DFT results

compound; case; method; remark; energy relative to AbbA BccB stacking at -2 V/nm [meV per unit cell]; energy relative to AbbA BccB stacking at -1 V/nm [meV per unit cell]; energy relative to AbbA BccB stacking at -0.4 V/nm [meV per unit cell]; energy relative to AbbA BccB stacking at 0 V/nm [meV per unit cell]; energy relative to AbbA BccB stacking at 0.4 V/nm [meV per unit cell]; energy relative to AbbA BccB stacking at 1 V/nm [meV per unit cell]
midpoint structure between the AbbA BccB and AbbA CaaC registries of R-stacked bilayer GaS; stacking read from the bottom up, capitals denote anions, perpendicular displacement field D/ε0, positive from bottom to top, ions clamped; LDA; not checked against measurements; 13.54; 13.43; 13.35; 13.30; 13.24; 13.15
midpoint structure between the AbbA BccB and AbbA CaaC registries of R-stacked bilayer GaSe; stacking read from the bottom up, capitals denote anions, perpendicular displacement field D/ε0, positive from bottom to top, ions clamped; rev-vdW-DF2; not checked against measurements; 14.68; 14.54; 14.45; 14.39; 14.32; 14.20